Calculated properties

With DFT (r2SCAN), we obtain for Ag₂MnSbSe₄ (Pmn2₁) a compression modulus of 45 GPa.
With DFT (r2SCAN), we obtain for a (311)-oriented surface of platinum (Fm3̄m) (4.7 Å thick film) a nearest-neighbor distance averaged over all atoms of 2.518 Å, a film thickness t from the outermost nuclear positions of 2.814 Å and a closest atom–atom distance of 2.518 Å.
With hybrid DFT (HSE06), we obtain for the V_{Ge}[0] defect in CGeY₃ (Cmcm) (relative to the pure elements, supercell of 30 atoms) (remark: doubtful: it includes the strain energy of another functional's geometry) a formation energy E_f of 2.71 eV.
With BEEF-vdW, we obtain for the (100) surface of In4SnTe5 (I4/mmm) (8.8 Å film) (remark: doubtful: it includes the strain energy of another functional's geometry) a surface energy γ of 0.22 J/m2.
With DFT (r2SCAN), we obtain for a (0001)-oriented surface of Fe₂Ru₂V₃ (R3̄m) (11.8 Å thick film) (remark: doubtful) a surface energy γ of 2.70 J/m2.
Calculations on a (100)-oriented surface of Hf₂Se₃ (P2₁/m) (12.7 Å thick film) with DFT (PBEsol) (remark: doubtful) yield a near-Fermi-level density of states (DOS, window half-width ≈ 0.2 eV) of 0.339 states/eV per atom.
Calculations on Ba₃O₂S₃Si (Cmm2) with DD-r2SCANH yield a strong optical absorption onset E_onset at 10 μm⁻¹ of 5.312 eV, an optical reflectance for 589 nm light of 10.53 %, a real part of the complex refractive index at 589 nm of 1.961, an extinction coefficient at 589 nm of 0.000, a real part of the complex refractive index at 193 nm of 2.470 and an extinction coefficient at 193 nm of 0.726.
Calculations on the Ge_{Ga} defect (site 2 of 5) in AsGa₅In₃P₇ (Cm) (1 in every 10 substituted) with DFT (PBEsol) (remark: doubtful: it relaxed to a cell whose proportions differ from the given one's by over 8%) yield a net spin magnetisation per cell of 0.220 μB and a maximum site-projected spin moment of 0.031 μB.
With DFT (PBEsol), we obtain for the (10-10) surface of RhCo (P-3m1) (9.0 Å film) a surface energy γ of 2.62 J/m2.
Calculations on FrSnTe₃ (P1̄) with PET-MAD-S 1.6 (machine-learned potential) yield an average volume per atom of 45.2 Å³/atom.
Calculations on Pd substituting for Sb (6-fold site) in Sb4Te3 (R-3m) (1 in 16) with DFT (r2SCAN) yield a ΔE_sub of 0.08 eV.
Calculations on Cl₆Cu₂LaTl (R3̄) with DD-RSH-CAM yield an optical reflectance for 589 nm light of 6.826 %, a real part of the complex refractive index at 589 nm of 1.707, an extinction coefficient at 589 nm of 0.000, a real part of the complex refractive index at 193 nm of 2.039 and an extinction coefficient at 193 nm of 0.000.
With DFT (r2SCAN), we obtain for the Ba_{Sr} defect in CuIn₃Sr (I4mm) (1 in every 5 substituted) a ΔE_sub of -0.09 eV.
With hybrid DFT (HSE06), we obtain for the Cd_{In} defect (site 1 of 3) in ordered In₀.₆Ga₀.₄P (Cm) (1 in every 9 substituted) a calculated largest eigenvalue gap in the neighborhood of the Fermi level of 1.639 eV and a calculated HOMO-LUMO gap of 0.000 eV.
With DFT (r2SCAN), we obtain for a sheet of GeP (R-3m) (3 layers) an ionization potential (IP) of 5.13 eV.
Calculations on the Si_{Ge}[0] defect (site 7 of 7) in Ge₇Si₅ (Pm) (supercell of 24 atoms) with hybrid DFT (HSE06) yield a calculated largest eigenvalue gap in the neighborhood of the Fermi level of 1.077 eV and a calculated HOMO-LUMO gap of 1.077 eV.
With hybrid DFT (HSE06), we obtain for BrCl₅PtTl₂ (I4mm) a calculated minimum vertical band gap of 2.854 eV.
With DFT-LDA, we obtain for the In_{Mg}[0] defect (site 4 of 4) in In₃Mg₅Sr₂ (P4̄m2) (supercell of 30 atoms) a near-Fermi-level density of states (DOS, window half-width ≈ 0.4 eV) of 0.451 states/eV per atom.
With DFT (r2SCAN), we obtain for the V_{C}[0] defect (site 1 of 2) in C₂N₄NbTi₅ (P3m1) (relative to the pure elements, supercell of 48 atoms) (remark: doubtful: the cells may differ in a second way, such as a distortion that only some of them made, so their differences needn't come from the stated change) a formation energy E_f of 1.32 eV.
With optB88-vdW, we obtain for the Liᵢ[0] defect in BiO₃Sr (R3) (supercell of 30 atoms) a net spin magnetisation per cell of 1 μB and a maximum site-projected spin moment of 0.147 μB.
With WC, we obtain for Mo₅Ta₄ (Fmmm) a near-Fermi-level density of states (DOS, window half-width ≈ 0.4 eV) of 0.625 states/eV per atom.
Calculations on Ba₂LaO₆Ru (P1̄) with hybrid DFT (HSE06) (remark: not the ground state; doubtful) yield a calculated largest eigenvalue gap in the neighborhood of the Fermi level of 2.215 eV.
With DFT-LDA, we obtain for a (100)-oriented surface of dicobalt nitride (Pnnm) (10.6 Å thick film) (remark: doubtful: the average over energy may be far from the value at the Fermi level itself, and can even change the other way) a near-Fermi-level density of states (DOS, window half-width ≈ 0.2 eV) of 0.969 states/eV per atom.
With DFT (r2SCAN), we obtain for CaCu₆Y₂ (P6/mmm) a cell length a of 7.271 Å and a cell length c of 3.633 Å.